Calculated properties

We ran r2SCAN+rVV10 on Nd-doped wurtzite GaN with Nd on 16.7% of cation sites (unstressed, disorder represented by a single Ga₄₀Nd₈N₄₈ quasirandom cell) (remark: not checked against measurements) and found that its longitudinal acoustic velocity along c (open circuit) is 6.86 km/s.

When Mg and Ge co-doped wurtzite GaN (25% and 25% of cation sites, respectively) (unstressed, disorder represented by a single Ga₂₄Mg₁₂Ge₁₂N₄₈ quasirandom cell) is calculated with PBEsol (remark: not checked against measurements), the longitudinal acoustic velocity along c (open circuit) is 7.81 km/s.

When Y-doped wurtzite GaN with Y on 41.7% of cation sites (unstressed, disorder represented by a single Ga₂₈Y₂₀N₄₈ quasirandom cell) is calculated with HSE06 (remark: not checked against measurements), the longitudinal acoustic velocity along c (open circuit) is 6.26 km/s.

When Ca and Ti co-doped wurtzite GaN (16.7% and 16.7% of cation sites, respectively) ((0001) layer biaxially strained by 0%, one Ga₃₂Ca₈Ti₈N₄₈ quasirandom cell, no configurational averaging) is calculated with r2SCAN+rVV10 (remark: not checked against measurements), the longitudinal acoustic velocity along c (open circuit) is 7.08 km/s.

When the wurtzite polymorph of Ga₀.₇₅Sc₀.₂₅N with 4.17 vacancies per 100 cation sites charge-balanced by 4.17 vacancies per 100 N sites (unstressed, disorder represented by a single Ga₃₄Sc₁₂N₄₆ quasirandom cell) is calculated with HSE06 (remark: not checked against measurements), the longitudinal acoustic velocity along c (open circuit) is 7.03 km/s.

When wurtzite AlN with B on 16.7% of the cation sites (stress-free, one quasi-random Al40B8N48 cell) is calculated with HSE06, the longitudinal acoustic velocity along c (open circuit) is 11.30 km/s.